Task: estimate the transition-state theory on r2SCAN+rVV10 (no better than guessing on published processes) result for the initial uptake of MoO2Cl2 after the inhibitor butylphosphonic acid (100 Pa; a full layer wherever it stays) on clean Mo(110) surface versus an a-HfO2 surface with 6.7 OH groups per nm² (gas-phase precursor at a pressure of 10 Pa) (remark: this method missed its lab check on sticking probabilities; first steps on ideal surfaces, not a film's selectivity; one patch of a glass that a learned potential made; this approach missed its lab check on selectivity; uptake on HfO2 is rough).
Answer: log10 of the uptake rate on Mo(110) over that on HfO2 (250 °C) -18.8